α-cristobalite SiO2(101) with 4.9 single silanols per nm², band of the bend of OH bonded to Si (mixed with the Si-O stretch of OH bonded to Si; motion of the slab's own bonds; one mode per cell) at the reacting site before the step O-H* + Ru(EtCp)(dmpd) → O-Ru(EtCp)* + Hdmpd (dmpd = 2,4-dimethylpentadienyl), 1.6 nm² cell / rev-vdW-DF2 (remark: not checked against measurements) / infrared band strength per cell for out-of-plane polarisation: 11 km/mol